Al5NAs2Sb2 [R3m], in the Ga5NAs2Sb2 lattice / DFT (PBEsol) / density of states within about 0.2 eV of the Fermi level 0.120 states/eV per atom
RePd2Co [I4/mmm], in the MnPd2Co lattice / DFT (r2SCAN) / density of states within about 0.2 eV of the Fermi level 1.039 states/eV per atom / mean Fermi velocity 2.753 10⁵ m/s / spin polarisation near the Fermi level 1.64 % / largest spin moment on one atom 2.000 μB
Mg2ZrCu [P4/mmm] / TM / density of states within about 0.2 eV of the Fermi level 0.750 states/eV per atom / mean Fermi velocity 4.702 10⁵ m/s
LaFeGa5 [P4/mmm], in the UFeGa5 lattice / DFT (PBEsol) / density of states within about 0.2 eV of the Fermi level 0.468 states/eV per atom
Mg4Pd3Zn [R-3m] / rMS-RPBEl / density of states within about 0.2 eV of the Fermi level 0.349 states/eV per atom
NpTe2 [P4/nmm] / DFT (r2SCAN) / density of states within about 0.2 eV of the Fermi level 0.253 states/eV per atom / spin polarisation near the Fermi level 39.38 % / largest spin moment on one atom 3.897 μB
Co3Cu [P-6m2], -0.8% biaxial strain in the (0001) plane / rSCAN / density of states within about 0.2 eV of the Fermi level 0.859 states/eV per atom / mean Fermi velocity 3.130 10⁵ m/s / spin polarisation near the Fermi level -69.45 % / largest spin moment on one atom 1.784 μB
La3ScPt4 [P4/mmm] / DFT (PBEsol) (remark: doubtful) / density of states within about 0.2 eV of the Fermi level 0.739 states/eV per atom
BaSrZn2Sn2 [P-3m1] / DFT (PBEsol) / density of states within about 0.2 eV of the Fermi level 0.255 states/eV per atom
TaPt [Pm-3m] / DFT (r2SCAN) / density of states within about 0.2 eV of the Fermi level 1.312 states/eV per atom / mean Fermi velocity 4.571 10⁵ m/s
NpIr2Si2 [P4/nmm], +2.25% uniaxial strain parallel to [001] / DFT (PBEsol) (remark: not the ground state) / density of states within about 0.2 eV of the Fermi level 1.891 states/eV per atom / spin polarisation near the Fermi level 74.15 % / largest spin moment on one atom 3.312 μB / energy relative to the unstrained cell 5.208 meV/atom / uniaxial stress, positive in tension 4.359 GPa
CoCu5Pd3 [Imm2], at 20 GPa / DFT (r2SCAN) (remark: doubtful: the run may have ended in a false, metastable or unconverged electronic or spin state) / density of states within about 0.2 eV of the Fermi level 0.567 states/eV per atom / spin polarisation near the Fermi level -49.43 % / largest spin moment on one atom 1.992 μB